DFT results

PBEsol gives FeSi-type PtAl a Poisson's ratio (Hill) of 0.324, a longitudinal wave velocity of the polycrystalline aggregate of 4.928 km s⁻¹, a transverse elastic wave velocity in the polycrystal of 2.514 km s⁻¹ and a Debye temperature Θ$_{D}$ from the average sound velocity of 344.6 K.

rVV10 predicts that La2CCl2 in P-3m1 (remark: doubtful) has a Poisson's ratio (Hill) of 0.284.

r2SCAN gives Pb1 Pd7 in #225 (using the Ag$_{7}$Pb cell parameters) a Poisson's ratio (Hill) of 0.389, a longitudinal wave velocity of the polycrystalline aggregate of 2.672 km s⁻¹, a transverse elastic wave velocity in the polycrystal of 1.137 km s⁻¹ and a Debye temperature Θ$_{D}$ from the average sound velocity of 144.5 K.

PBEsol predicts that Cu3 Mo1 Te4 in #215 has a Poisson's ratio (Hill) of 0.275, a longitudinal wave velocity of the polycrystalline aggregate of 3.024 km s⁻¹, a transverse elastic wave velocity in the polycrystal of 1.684 km s⁻¹ and a Debye temperature Θ$_{D}$ from the average sound velocity of 193.6 K.

PBEsol predicts that lanthanum pyrosilicate in #227 has a Poisson's ratio (Hill) of 0.295, a longitudinal wave velocity of the polycrystalline aggregate of 7.517 km s⁻¹, a transverse elastic wave velocity in the polycrystal of 4.050 km s⁻¹ and a Debye temperature Θ$_{D}$ from the average sound velocity of 600.5 K.

r2SCAN gives B1 Bi2 Pd6 in #225 a Poisson's ratio (Hill) of 0.431, a longitudinal wave velocity of the polycrystalline aggregate of 3.656 km s⁻¹, a transverse elastic wave velocity in the polycrystal of 1.277 km s⁻¹ and a Debye temperature Θ$_{D}$ from the average sound velocity of 169.3 K.

r2SCAN predicts that Li1 Ru1 Si1 V1 in #216 (using the LiTaRuSi cell parameters) has a Poisson's ratio (Hill) of 0.249, a longitudinal wave velocity of the polycrystalline aggregate of 6.280 km s⁻¹, a transverse elastic wave velocity in the polycrystal of 3.631 km s⁻¹ and a Debye temperature Θ$_{D}$ from the average sound velocity of 502.4 K.

r2SCAN predicts that Cd1 Cu4 Ti1 in #216 has a Poisson's ratio (Hill) of 0.293, a longitudinal wave velocity of the polycrystalline aggregate of 5.266 km s⁻¹, a transverse elastic wave velocity in the polycrystal of 2.847 km s⁻¹ and a Debye temperature Θ$_{D}$ from the average sound velocity of 397.0 K.

LDA predicts that Co1 H6 Li1 Na2 in #225 has a Poisson's ratio (Hill) of 0.180, a longitudinal wave velocity of the polycrystalline aggregate of 6.517 km s⁻¹, a transverse elastic wave velocity in the polycrystal of 4.070 km s⁻¹ and a Debye temperature Θ$_{D}$ from the average sound velocity of 663.5 K.

LDA predicts that Ba2 Ca1 O6 Se1 in #225 has a Poisson's ratio (Hill) of 0.236, a longitudinal wave velocity of the polycrystalline aggregate of 6.369 km s⁻¹, a transverse elastic wave velocity in the polycrystal of 3.744 km s⁻¹ and a Debye temperature Θ$_{D}$ from the average sound velocity of 519.6 K.

PBEsol predicts that Cr6 Ga1 P1 in #200 has a Poisson's ratio (Hill) of 0.257, a longitudinal wave velocity of the polycrystalline aggregate of 7.751 km s⁻¹, a transverse elastic wave velocity in the polycrystal of 4.431 km s⁻¹ and a Debye temperature Θ$_{D}$ from the average sound velocity of 655.6 K.

PBEsol predicts that Ni1 Ta3 in #223 (using the Ta$_{3}$Ru cell parameters) has a Poisson's ratio (Hill) of 0.288, a longitudinal wave velocity of the polycrystalline aggregate of 4.515 km s⁻¹, a transverse elastic wave velocity in the polycrystal of 2.466 km s⁻¹ and a Debye temperature Θ$_{D}$ from the average sound velocity of 320.5 K.